Simulation summary

With DFT-LDA, we obtain for cubic NiNbGe [F-43m] a DOS near E_F (about ±0.2 eV) of 0.956 states/eV per atom and a mean carrier speed at the Fermi energy of 3.021 10⁵ m/s.
With r2SCAN meta-GGA, we obtain for orthorhombic Mo2TiSi6 [C222] a density of 5.578 g/cc, an average nearest-neighbour interatomic distance of 2.514 angstrom, a lattice parameter a of 4.677 angstrom, a length of lattice vector b of 8.049 angstrom, a c-axis lattice parameter of 6.458 angstrom and an avg. NN distance at the Mo site (10 neighbors) of 2.637 angstrom.
With DFT (PBEsol), we obtain for SnSi2 [I-4m2] (at 4 GPa) an average volume per atom of 23.2 Å^3/atom.
Calculations on tetragonal AgAuZr2 [P4mm] with AM05 yield an enthalpy of formation of -0.36 eV per atom.
Calculations on tetragonal TlMgAs [P4/nmm] with DFT-LDA (remark: doubtful: the gap is so narrow that the bands may be crossed or inverted) yield a calculated minimum direct energy gap of 0.598 eV.
Calculations on rhombohedral Si5CGe4 [R3m] with r²SCAN+SOC (remark: doubtful: it includes the strain energy of another functional's geometry) yield an enthalpy of formation of 0.23 eV per atom.
Calculations on trigonal CuAsS [P-3m1] (ε_biax = -2.4% in the (10-10) plane) with MACE-MPA-0 (machine-learned potential) yield an energy relative to the unstrained structure of 7.911 meV/atom and a ⟨σ_∥⟩ (tension positive) of -2.649 GPa.
Calculations on monoclinic Al2InP2Sb [Cm] with PET-OMAD-S (machine-learned potential) yield a modulus of rigidity (Hill average) of 31.95 GPa, a Hill Young's modulus E_H of 82.34 GPa, a polycrystalline Poisson's ratio ν (Hill average) of 0.288, an empirical Vickers hardness estimate of 4.825 GPa, a longitudinal wave velocity of the polycrystalline aggregate of 5.200 km s⁻¹ and a transverse wave speed c_T in a polycrystalline solid of 2.835 km s⁻¹.
Calculations on orthorhombic AlTeS [Cmcm] (at p = 4.5 GPa) with HSE06 hybrid DFT yield an average volume per atom of 21.3 Å^3/atom.
With HSE06+D3(BJ), we obtain for CaBr2 [R-3m] (on the lattice of CaCl2) a calculated band gap of 5.13 eV.
With AM05, we obtain for rhombohedral Ba2PCl [R-3m] a lowest zone-centre optic mode frequency (negative when imaginary) of 71.54 cm-1.
Calculations on tetragonal Co3Ti2Lu [P4/mmm] with MS-PBEl yield a net magnetic moment μ of 0.37 μB/atom.
With DFT (PBEsol), we obtain for rhombohedral Bi2Ba3O8 [R-3m] an average volume per atom of 18.2 Å^3/atom.
Calculations on cubic GaCr3 [Fm-3m] with r2SCAN meta-GGA yield a lowest zone-centre optic mode frequency (negative when imaginary) of 181.1 cm-1.
Calculations on rhombohedral ScNa2O6Cl [R-3] with SCAN+rVV10 yield a calculated minimum direct energy gap of 1.638 eV.
With PET-MAD-S 1.6 (machine-learned potential), we obtain for tetragonal Ag5ScSi [P4/mmm] (remark: doubtful: it relaxed to a cell whose proportions differ from the given one's by over 8%) an elastic stiffness coefficient c44 of 15.53 GPa, a polycrystalline Poisson's ratio ν (Hill average) of 0.403, a longitudinal wave velocity of the polycrystalline aggregate of 3.616 km s⁻¹, a transverse wave speed c_T in a polycrystalline solid of 1.461 km s⁻¹ and a Debye characteristic temperature from elastic data of 186.2 K.
Calculations on triclinic Hg2Mg4Te3S3 [P1] with LAK (remark: doubtful: it includes the strain energy of another functional's geometry) yield an enthalpy of formation of -0.84 eV per atom.
With HSE06+D3(BJ), we obtain for trigonal Pt2TiSe4Te2 [P-3m1] (+1% uniaxial strain parallel to [11-20]) a net magnetic moment μ of 0.05 μB/atom.
Calculations on Ti10CdIn [C2/m] (-2% uniaxial strain along [100]) with DFT (PBEsol) yield an average volume per atom of 17.1 Å^3/atom.
With r2SCAN meta-GGA, we obtain for In4SbP3 [P-43m] an average κ_L at room temperature of 20.24 W m⁻¹ K⁻¹ and an average lattice thermal conductivity of the isotopically pure crystal at room temperature of 20.36 W m⁻¹ K⁻¹.
With HSEsol, we obtain for cubic Au5Y [F-43m] a DOS near E_F (about ±0.2 eV) of 0.487 states/eV per atom.
With vdW-DF3-opt1, we obtain for L10 PtV an in-plane ρλ product of 7.754 10⁻¹⁶ Ω m² and a ρ × λ parallel to the c axis of 9.759 10⁻¹⁶ Ω m².
Calculations on tetragonal SnGaAlMgAs4 [I-4] with N12 yield an average volume per atom of 24.6 Å^3/atom.
Calculations on orthorhombic Zn2HgSSe2 [Imm2] with DFT (PBEsol) yield an electron effective mass of 0.05 m_e.